Computed values

We ran GGA-PBEsol on monoclinic TiNiGeSi in Pm and found that its average volume per atom is 14 A^3/atom. We ran optB88-vdW on hexagonal Sb in P6$_{3}$/mmc and found that its DOS within ~0.2 eV of E$_{F}$ is 0.718 states/eV per atom and its average band velocity magnitude at E$_{F}$ is 10.28 10⁵ m/s. We ran GGA-PBE on GeHf5N8 in I-4 and found that its computed min. direct gap is 1.832 eV. When Ti2Ga6C in Fm-3m is calculated with r²SCAN+SOC, the DOS within ~0.2 eV of E$_{F}$ is 0.783 states/eV per atom. When trigonal MoReSTe$_{3}$ in P3m1 (at 2 GPa) is calculated with r²SCAN+D3(BJ), the DOS within ~0.2 eV of E$_{F}$ is 0.539 states/eV per atom. We ran vdW-DF-C09 on orthorhombic SnMgO$_{2}$ in Imma ((001) biaxial strain, ε = +1%) and found that its strain energy E$_{s}$ is 1.901 meV/atom and its average in-plane stress (tensile positive) is 1.904 GPa. We ran MACE-MPA-0+D3(BJ) (machine-learned potential) on tetragonal Cs$_{2}$BaPbCl$_{6}$ in P4/mmm and found that its average volume per atom is 40 A^3/atom. When rhombohedral Li$_{2}$NbBiO$_{6}$ in R3 ((0001) biaxial strain, ε = -1%) is calculated with GGA-PBEsol, the lattice strain perpendicular to the (0001) planes is 0.399 %.